{"formula": "As4 Os1 Ru1", "sg": "P2/m", "case": "uniaxial strain ∥ [001]: -0.75%", "xc": "PBE", "strain energy [meV atom⁻¹]": 1.131, "uniaxial stress (tension positive) [GPa]": -2.698}